| formula | space group | case | theory | result |
|---|---|---|---|---|
| ZrTiO4 | P21 | (001) surface, 5.1 Å film | vdW-DF-C09 | ionization potential 4.4 eV |
| (10-10)-oriented B4 zinc(II) oxide surface | - | film 14.0 angstroms in thickness | PET-OMAD-S (machine-learned potential) | surface energy 1.0 J/m² |
| scheelite SrWO4 | I41/a | neutral Sr vacancy, 24-atom cell, from the pure elements | DFT (PBE) | defect formation energy 10.9 eV |
| AuCuSn2 | Imm2 | (010) surface, 15.7 Å film | DFT (PBEsol) | mean distance to the nearest neighbour 2.635 Å; distance between the film's outermost nuclei 15.47 Å; shortest distance between two atoms 2.452 Å |